crystal; symmetry; system; method; remark; result
Cu2IrAg; Pmmm; -; rev-vdW-DF2; -; "density of states N(E) averaged over approximately E_F ± 0.2 eV 0.894 states/eV per atom; mean carrier speed at the Fermi energy 3.551 10⁵ m/s"
La7In; Fm-3m; +3% [110] uniaxial strain; PET-MAD-S 1.6 (machine-learned potential); "doubtful: this method may have relaxed the cell to another structure than the given one; without LO-TO splitting"; highest Γ-point phonon frequency 94 cm^-1
Ca2Pt3Sn; R-3m; -; SevenNet-l3i5 (machine-learned potential); -; compression modulus 115 GPa
La2PdCu; P4/mmm; -; hybrid DFT (HSE06); -; compression modulus 60 GPa
Zr2MnB4; Immm; -; DFT-PBEsol; -; compression modulus 190 GPa
BaLaZn2Si2; P-3m1; (0001) plane strained biaxially by -2%; DFT (r2SCAN); -; out-of-plane strain normal to (0001) 1.174 %
PbHg2ZnTe4; Pmm2; -; mBEEF; doubtful: the gap is so narrow that the bands may be inverted; hole effective mass m_h* harmonically averaged over directions 0.709 mₑ
ordered FeCo2Al0.5Ga0.5C; I4/mmm; -; DFT-PBEsol; -; total magnetic moment per atom 0.19 μB/atom